Formula  Case  Functional  Remark  Binding energy (positive if bound) relative to interstitial F 6.3 Å into the amorphous InGaZnO4 (Fermi level at the VBM of amorphous InGaZnO4) [eV]  Binding energy (positive if bound) relative to interstitial F 6.3 Å into the amorphous InGaZnO4 (Fermi level at mid-gap of amorphous InGaZnO4) [eV]
oxygen-vacancy–fluorine complex near the interface of an amorphous Al2O3 film on amorphous InGaZnO4  at a depth of 0.2 Å in amorphous InGaZnO4 from interface 1  HSE06 hybrid DFT  one site in one model; a lower structure may be missing; not checked against measurements  -1.02  1.61